First-principles data

O adatom on the bare α-MoO3(010) surface, surface concentration 0.77E14 cm-2 / ωB97M-V//r2SCAN+rVV10 (remark: not checked against measurements) / electronic adsorption energy ΔE_ads, exothermic negative -1.77 eV / adsorption energy referenced to half a gas-phase O2 molecule 0.90 eV